Computed values

tetragonal Y2SiSe (space group #123)
functional: MS2
density of states within about 0.2 eV of the Fermi level: 0.193 states/eV per atom
mean Fermi velocity: 5.447 10⁵ m/s

Sn3Se2I2 (space group C2/m)
functional: hybrid DFT (HSE06)
calculated band gap: 1.0 eV

rhombohedral Pb2Ge2SeTe3 (space group #166)
functional: MACE-MPA-0 (machine-learned potential)
elastic constant C44: 38.01 GPa
Poisson's ratio (Hill average): 0.271
longitudinal speed of sound in a polycrystal: 3.270 km/s
transverse speed of sound in a polycrystal: 1.833 km/s
elastic Debye temperature: 196.1 K

tetragonal TiPd2 (space group #139)
functional: WC+SOC
density of states within about 0.2 eV of the Fermi level: 0.723 states/eV per atom
mean Fermi velocity: 3.090 10⁵ m/s

Pd3S (space group Cmcm)
functional: DFT (r2SCAN)
formation energy: -0.3 eV per atom

tetragonal Cs2Ca2AsP (space group #99)
functional: DD-r2SCANH
calculated band gap: 2.8 eV

CdHg4S2Se3 (space group R3m)
functional: DFT (LDA)
remark: doubtful: it includes the strain energy of another functional's geometry
formation energy: -0.3 eV per atom

tetragonal TaNbPd (space group #129)
functional: HSE12
volume: 17 Å³ per atom

Zr4S2Se5Te (space group P3m1), on the lattice of Sn4S2Se5Te
functional: rVV10
remark: without LO-TO splitting
highest zone-center phonon frequency: 275 cm⁻¹

orthorhombic Ba4BiAsO8 (space group #65)
functional: DFT (PBEsol)
lowest optical phonon at the zone centre (negative if imaginary): -56.32 cm⁻¹
mean electronic relative permittivity: 5.173
long-wavelength refractive index (mean over directions): 2.274

tetragonal YTi2Fe3 (space group #123)
functional: DFT (PBEsol)
remark: without LO-TO splitting
highest zone-center phonon frequency: 352 cm⁻¹

R-Nb2O5, -2% uniaxial deformation along [001]
functional: PET-OMat-S (machine-learned potential)
lowest optical phonon at the zone centre (negative if imaginary): 111.8 cm⁻¹

monoclinic Ag2Al2SeS3 (space group #5)
functional: DFT (r2SCAN)
lowest optical phonon at the zone centre (negative if imaginary): 29.91 cm⁻¹

WCu2In (space group P4/mmm)
functional: DFT (PBEsol)
volume: 15 Å³ per atom

orthorhombic SnGe (space group #53), +2% [010] uniaxial strain, lateral dimensions fixed
functional: GFN1-xTB (tight binding)
lowest optical phonon at the zone centre (negative if imaginary): 14.73 cm⁻¹

monoclinic YSc3Al2N6 (space group #10)
functional: rVV10
volume: 11 Å³ per atom

tetragonal Ca2SSe (space group #123)
functional: hybrid DFT (HSE06)
calculated band gap: 3.2 eV

wurtzite CdSe, -0.75% uniaxial deformation along [11-20]
functional: DFT (PBEsol)
lowest optical phonon at the zone centre (negative if imaginary): 32.66 cm⁻¹

Ta10VMo (space group C2/m)
functional: DFT (PBEsol)
calculated band gap: 0.0 eV

Mg2SiO4 (space group Cmc21), at 10 GPa
functional: PBE0
calculated band gap: 8.1 eV
measured: Mg2SiO4 (forsterite, Pnma) at ambient pressure: band gap 8.7 eV (300 K, normal-incidence specular reflectance)

Ga2TaBiO8 (space group Cmmm)
functional: DFT (LDA)
remark: doubtful: it includes the strain energy of another functional's geometry
formation energy: -2.1 eV per atom

LiSr2LaSe4 (space group P2/m)
functional: DFT (r2SCAN)
density: 4.589 g/cm³
mean distance to the nearest neighbour: 3.001 Å
lattice constant a: 7.417 Å
lattice constant b: 4.380 Å
lattice constant c: 7.498 Å
β of the conventional cell: 108.9 °

orthorhombic HfZrTi2Ta4Ge4 (space group #38)
functional: HSEsol+SOC
density of states within about 0.4 eV of the Fermi level: 0.404 states/eV per atom

rhombohedral Hg2Zn3SSe4 (space group #160)
functional: Stillinger-Weber (force field)
lowest optical phonon at the zone centre (negative if imaginary): 30.62 cm⁻¹